formula & space group & measured & method & result \\
\hline
FeF$_3$ & P6/mmm, No. 191 & FeF3 (R-3c): refractive index = 1.541 (at 589 nm, in the basal plane), refractive index = 1.552 (at 589 nm, along c) & r2SCAN+U shifted to the HSE06 gap & refractive index for 589 nm light polarised normal to the c axis 1.51; real part of the refractive index for E ∥ c at 589 nm 1.52 \\
C6H13N3O9S2 & P-1 & - & r2SCAN+rVV10 shifted to the HSE06 gap & n(589 nm) at 23° from the a axis 1.51; 589 nm refractive index for polarization 16° off the c-axis 1.70; index of refraction at 6° to the b-axis for a wavelength of 589 nm 1.73 \\
CsMg$_4$Sb$_3$ & P4/mmm, No. 123 & - & r2SCAN+rVV10 shifted to the HSE06 gap & refractive index for 589 nm light polarised normal to the c axis 3.31; real part of the refractive index for E ∥ c at 589 nm 3.34 \\
CsLiCrO$_4$ & P2$_1$/c, No. 14 & - & r2SCAN shifted to the HSE06 gap & refractive index at 589 nm nearly normal to the bc plane 1.88; 589 nm refractive index for polarization 4° off the c-axis 1.89; n$_b$(589 nm) 1.90 \\